compound	space group	system	functional	remark	γ<sub>surf</sub> [J/m^2]
Ti3Zr2C2N3	C2/m	(100) surface, 17.9 Å film	DFT-PBEsol	-	3.83
BSi2P	I-42d	(110) surface, 15.8 Å film	DFT (LDA)	doubtful: it includes the strain energy of another functional's geometry	1.92
Zr-Co-Al compound Zr<sub>2</sub>Co<sub>2</sub>Al	Immm, No. 71	(010) surface, 7.8-Å-thick slab	DFT-PBEsol	-	2.27
Gd2ZrO5	Cmcm	(001) surface, 16.3 Å film	DFT-r2SCAN	doubtful: it includes the strain energy of another functional's geometry	1.32
Cd<sub>3</sub>ZnSTe<sub>3</sub> (11-20)	R3m, No. 160	8.8-Å-thick slab	optPBE-vdW	doubtful: it includes the strain energy of another functional's geometry	0.30
Pt-Ag compound Pt<sub>8</sub>Ag	P-31m, No. 162	(0001) surface, 13.6-Å-thick slab	EAM (force field)	-	2.31
LaNiGe3	I4mm	(100) surface, 6.6 Å film	DFT-PBEsol	-	1.01
Mg-Ti-Zn compound MgTiZn	P4/nmm, No. 129	(001) surface, 10.3-Å-thick slab	DFT-PBEsol	-	0.75
Sc-Zr compound ScZr<sub>8</sub>	I4/mmm, No. 139	(001) surface, 4.4-Å-thick slab	DFT-PBEsol	-	1.40
lutetium hafnium oxide (Lu<sub>4</sub>Hf<sub>3</sub>O<sub>12</sub>)	P-1, No. 2	(110) surface, 7.8-Å-thick slab	SG4	doubtful: it includes the strain energy of another functional's geometry	1.20
Ir-Pt compound Ir<sub>5</sub>Pt	Cmmm, No. 65	(010) surface, 11.6-Å-thick slab	PET-OMat-S (machine-learned potential)	-	2.96
Ti-Ta-Mo compound TiTa<sub>4</sub>Mo<sub>5</sub>	P4/mmm, No. 123	(110) surface, 9.0-Å-thick slab	DFT-PBEsol	-	2.82